Calculated properties

1. Ni<sub>6</sub>AlAs (space group P4/mmm): GGA-PBEsol density of states within about 0.2 eV of the Fermi energy 0.680 states/eV per atom, G<sub>Hill</sub> 94.15 GPa, Hill Young's modulus E<sub>H</sub> 245.8 GPa, elastic constant C<sub>11</sub> 297.6 GPa, elastic constant C<sub>12</sub> 171.7 GPa, elastic constant C<sub>13</sub> 165.0 GPa
2. Lu<sub>2</sub>PtAl<sub>3</sub> (space group R-3m), lattice parameters set to La<sub>2</sub>PtAl<sub>3</sub> values: r²SCAN density of states within about 0.2 eV of the Fermi energy 0.560 states/eV per atom, direction-averaged Drude plasma frequency 4.701 eV, ħω_p,ab 4.614 eV, bare c-axis plasma frequency ω<sub>p</sub>,c 4.870 eV, ⟨ρλ⟩ (orientational average) 13.23 10⁻¹⁶ Ω m², ρλ figure of merit for basal-plane transport 13.96 10⁻¹⁶ Ω m²
3. YZrCu<sub>2</sub>Ge<sub>2</sub> (space group P-6m2): optB88-vdW density of states within about 0.2 eV of the Fermi energy 0.406 states/eV per atom
4. fluorite-type PtGa<sub>2</sub>: rVV10 density of states within about 0.2 eV of the Fermi energy 0.467 states/eV per atom, mean Fermi velocity ⟨v<sub>F</sub>⟩ 8.721 10⁵ m/s
5. ordered CaMgAu<sub>2</sub>Al<sub>0.5</sub>Ga<sub>0.5</sub> (space group C222): r²SCAN (remark: doubtful) density of states within about 0.2 eV of the Fermi energy 0.421 states/eV per atom
6. LaAg<sub>2</sub>Al<sub>2</sub> (space group I4/mmm), under uniaxial strain of +1% in the [110] direction: HSE density of states within about 0.2 eV of the Fermi energy 0.443 states/eV per atom, strain energy per atom 0.535 meV/atom, uniaxial tensile stress (negative in compression) 0.793 GPa
7. Ta<sub>2</sub>TiSi<sub>2</sub>C<sub>5</sub> (space group P3m1): r2SCAN+SOC density of states within about 0.2 eV of the Fermi energy 0.288 states/eV per atom
8. SrPtAl (space group P-62m): HSE density of states within about 0.2 eV of the Fermi energy 0.366 states/eV per atom, G<sub>Hill</sub> 14.95 GPa, Hill Young's modulus E<sub>H</sub> 42.01 GPa, elastic constant C<sub>11</sub> 77.14 GPa, elastic constant C<sub>12</sub> 72.86 GPa, elastic constant C<sub>13</sub> 59.73 GPa
9. TiPt3In2 (space group P4/mmm), on the lattice of TiRh3In2: HSE density of states within about 0.2 eV of the Fermi energy 0.343 states/eV per atom
10. WCrN (space group P4/nmm): OFR2 density of states within about 0.2 eV of the Fermi energy 0.454 states/eV per atom
11. ScZrRuCu (space group P4mm): rev-vdW-DF2 density of states within about 0.2 eV of the Fermi energy 0.802 states/eV per atom
12. ZrAg<sub>5</sub>Sb (space group P4/mmm): r²SCAN density of states within about 0.2 eV of the Fermi energy 0.654 states/eV per atom